Calculated properties

An O atom (bonded to 1 In, 2 Ga and 1 Zn; 2.65 Å from the defect) at an O vacancy holding two H (charge +2; as one H on metal and a hydroxyl; the missing O was bonded to 2 Ga and 1 Zn; nearest metals Ga at 2.0 Å, Zn at 2.1 Å, Ga at 2.5 Å, Ga at 3.1 Å and In at 3.4 Å) in amorphous form of InGaZnO<sub>4</sub> was studied in r²SCAN (remark: such values missed their lab check; a learned potential made the glass), where its quadrupole coupling C_Q of ¹⁷O equals 3.22 MHz and its field-gradient asymmetry η equals 0.55.